Compound & Symmetry & Functional & Result & experiment \\
\hline
MnFeSiO4 & Ima2 & r2SCAN+U & D$_{calc}$ 4.59 g/cc; energy relative to the most stable decomposition products 39 meV atom⁻¹ & MnFeSiO4 (olivine, Pnma): density 4.1 g/cm³ (printed as specific gravity) \\
monoclinic BiGaO$_{3}$ & Cm & r²SCAN & D$_{calc}$ 8.33 g/cc; energy relative to the most stable decomposition products 28 meV atom⁻¹; cohesive energy 4.40 eV/atom & - \\
YCo4B4 & P42/nmc & r²SCAN & D$_{calc}$ 7.06 g/cc; density of states at the Fermi energy 0.29 per eV per atom & - \\
orthorhombic Br$_{4}$CsMn & C222$_{1}$ & r2SCAN+U & D$_{calc}$ 3.33 g/cc; energy relative to the most stable decomposition products 122 meV atom⁻¹ & - \\
HgPt(CN)2 & Fddd & r2SCAN+rVV10 & D$_{calc}$ 7.43 g/cc; energy relative to the most stable decomposition products 604 meV atom⁻¹; cohesive energy 4.75 eV/atom & - \\
trigonal As$_{5}$K$_{3}$O$_{9}$ & P31m & r²SCAN & D$_{calc}$ 3.14 g/cc; energy relative to the most stable decomposition products 33 meV atom⁻¹; cohesive energy 4.01 eV/atom & - \\
triclinic C$_{3}$H$_{4}$O$_{2}$Se & P1 & r2SCAN+D4 & D$_{calc}$ 2.36 g/cc; energy relative to the most stable decomposition products 273 meV atom⁻¹ & - \\
hexagonal BeNaSb & P6$_{3}$/mmc & GGA-PBE & D$_{calc}$ 3.63 g/cc; energy relative to the most stable decomposition products 43 meV atom⁻¹; cohesive energy 2.68 eV/atom & density 3.71 g/cm³ (Ni2In type, directly measured density) \\
K2CoCl4 & P21/m & r2SCAN+U & D$_{calc}$ 2.29 g/cc; energy relative to the most stable decomposition products -7 meV atom⁻¹ & - \\
tetragonal BaPbTe$_{4}$Tl$_{2}$ & I$\bar{4}$2m & r2SCAN+rVV10 & D$_{calc}$ 7.60 g/cc; energy relative to the most stable decomposition products 91 meV atom⁻¹; cohesive energy 3.21 eV/atom; density of states at the Fermi energy 0.41 per eV per atom & - \\
hexagonal antiperovskite Ba$_{3}$NNa & - & GGA-PBE & D$_{calc}$ 3.44 g/cc; energy relative to the most stable decomposition products -28 meV atom⁻¹; cohesive energy 2.71 eV/atom; density of states at the Fermi energy 0.77 per eV per atom & - \\
monoclinic Cl$_{2}$NbS$_{2}$ & C2/m & GGA-PBE & D$_{calc}$ 2.82 g/cc; energy relative to the most stable decomposition products -33 meV atom⁻¹; cohesive energy 4.26 eV/atom & Cl2NbS2 (monoclinic, C2/m): density 3.45 g/cm³ (X-ray density) \\
monoclinic Co$_{2}$Ni & C2/c & r²SCAN & D$_{calc}$ 9.15 g/cc; energy relative to the most stable decomposition products 30 meV atom⁻¹; cohesive energy 4.69 eV/atom; density of states at the Fermi energy 0.76 per eV per atom & - \\
rhombohedral F$_{6}$LiNb & R$\bar{3}$ & r²SCAN & D$_{calc}$ 3.31 g/cc; energy relative to the most stable decomposition products -84 meV atom⁻¹; cohesive energy 5.04 eV/atom & - \\
rhombohedral COTi$_{2}$ & R$\bar{3}$m & r²SCAN & D$_{calc}$ 5.14 g/cc; energy relative to the most stable decomposition products -64 meV atom⁻¹; cohesive energy 6.91 eV/atom; density of states at the Fermi energy 0.41 per eV per atom & - \\
triclinic Br$_{2}$PdS & P$\bar{1}$ & r2SCAN+rVV10 & D$_{calc}$ 4.98 g/cc; energy relative to the most stable decomposition products 28 meV atom⁻¹; cohesive energy 2.92 eV/atom & - \\